r2SCAN gives Er3NiSi5 [P-62m] a ΔHf of -0.6 eV per atom.
r2SCAN gives CaMg2AlN3 [P63/mmc] a ΔHf of -1.0 eV per atom.
HSE06 predicts that Cs2AgYF6 [Fm-3m] has a ΔHf of -3.1 eV per atom.
r2SCAN+rVV10 gives Pb₂OIBr [Cmme] a ΔHf of -1.0 eV per atom.
r2SCAN predicts that CuMoO4-III [P-1] has a ΔHf of -1.6 eV per atom. Experimentally, CuMoO4 (P-1) has a formation enthalpy of -225 kcal/mol (298 K).
r2SCAN+D4 predicts that (AsCl₄)(BCl₄) [P-42m] has a ΔHf of -0.8 eV per atom.
r2SCAN+rVV10 gives LiCoSe (lithium cobalt selenide) [P4/nmm] a ΔHf of -0.6 eV per atom.
r2SCAN predicts that LiTl₂VO₄ (lithium thallium vanadium oxide) [I-4] has a ΔHf of -1.9 eV per atom.
r2SCAN gives Li₂TmScO₄ (lithium thulium scandium oxide) [R-3m] a ΔHf of -3.2 eV per atom.
r2SCAN gives CaSO₄ [P2₁3] a ΔHf of -2.3 eV per atom. In the lab, CaSO4 (insoluble form, Cmcm) shows a formation enthalpy of -1434.1 kJ/mol (298 K).
r2SCAN+U+rVV10 predicts that CoVCl6 [R-3] has a ΔHf of -1.1 eV per atom.
r2SCAN+U predicts that LiZnFeV₂O₈ [P1] has a ΔHf of -2.2 eV per atom.
r2SCAN+rVV10 predicts that CsBi₂CuS₄ (cesium bismuth copper sulfide) [C2/m] has a ΔHf of -0.6 eV per atom.
PBE gives Nb₄Ir₇Si₆ (niobium iridium silicide) [Im-3m] (treated as non-magnetic) a ΔHf of -0.6 eV per atom.
r2SCAN predicts that YScO₃ (yttrium scandium oxide) [C2/m] has a ΔHf of -3.7 eV per atom.
r2SCAN gives the Li-Fe-Pd compound Li₈Fe₃Pd₉ [Pmmm] a ΔHf of -0.3 eV per atom.